First-principles data

- rhombohedral B$_5$N$_3$As$_2$ (R3m, #160), V$_{N}$ (q = 0) center (site 3 of 3), vs. pure elements, 40 atoms/cell: PET-MAD-S 1.6 (machine-learned potential) formation energy 2.26 eV
- tetragonal Cd$_4$MgS$_4$Te (I-4m2, #119): LAK (remark: doubtful: it includes the strain energy of another functional's geometry) formation energy -1.00 eV per atom
- orthorhombic FeKCl$_3$ (Pnma, #62), (0 0 1) surface, 7.1 Å slab: PBEsol ionization energy 3.94 eV
- hcp Zn (P6$_3$/mmc, #194), (0001) surface, 7.4 Å slab: MS2 calculated band gap 0.00 eV; vs experiment: bulk Zn (P63/mmc): band gap 0 eV (a metal, no gap)
- MgMn3F8 (Immm), neutral O interstitial, 24-atom cell: HSEsol calculated gap between filled and empty levels 1.918 eV, net spin moment of the cell 10 μB, largest spin moment on one atom 4.653 μB
- MnTe, (110)-oriented slab, approximately 10 Å thick, with Zn on the outermost Mn sites: PBEsol density of states within about 0.2 eV of the Fermi level 0.489 states/eV per atom, spin polarisation near the Fermi level -3.37 %, largest spin moment on one atom 3.754 μB
- L10 PtPd, (1 0 1) surface, 11.4 Å slab: PBE surface energy 1.44 J/m²
- orthorhombic In$_4$Au (Ccce, #68), (1 1 0) surface, 8.3 Å slab: PBEsol (remark: doubtful) density of states within about 0.2 eV of the Fermi level 0.413 states/eV per atom